Simulation summary

Measurements on the (110) surface of InP (F-43m) find an electron affinity of 4.38 eV (single crystal, (110) face, photoelectric threshold minus gap). GGA-PBEsol predicts that the (110) surface of cubic indium(III) phosphide (F-43m) (6.2 Å slab) has an electron affinity of 4.67 eV.

Measurements on SiO2 (amorphous) find an electron affinity of 0.9 eV (300 K, approximate). r²SCAN predicts that the (001) surface of α-cristobalite silicon dioxide (P4$_1$2$_1$2) (10.7 Å slab) has an electron affinity of 4.34 eV.

optB88-vdW gives a sheet of Hf3S5Se (Cm) (2 layers) an electron affinity of 5.35 eV.

LDA gives the (001) surface of bridgmanite (magnesium metasilicate) (7.1 Å slab) an electron affinity of 3.51 eV.

PBE+D3(BJ) gives a 2D slab of BiSbSe$_2$Te (R3m) (2-layer stack) an electron affinity of 4.73 eV.

HSE06@PBE predicts that the (11-20) surface of CuPt-ordered GaP$_{0.5}$As$_{0.5}$ (R3m) (7.8 Å slab) has an electron affinity of 3.79 eV.

GGA-PBEsol predicts that the (11-20) surface of Si$_2$CGe (P3m1) (6.9 Å slab) has an electron affinity of 4.36 eV.

GGA-PBEsol gives a sheet of AuTlI4 (P21/c) (1 layer) an electron affinity of 5.26 eV.

r²SCAN+rVV10 gives a sheet of Sn2SSe (P21/m) (2 layers) an electron affinity of 3.58 eV.

LDA gives a 2D slab of Hf$_2$ZrS$_6$ (C2/m) (2-layer stack) an electron affinity of 5.59 eV.

GGA-PBEsol gives the (100) surface of ordered Cd$_{0.2}$Zn$_{0.8}$Se (I-4m2) (8.2 Å slab) an electron affinity of 4.01 eV.

GGA-PBE predicts that the (11-20) surface of ordered AlP$_{0.5}$As$_{0.5}$ (P3m1) (5.9 Å slab) has an electron affinity of 4.46 eV.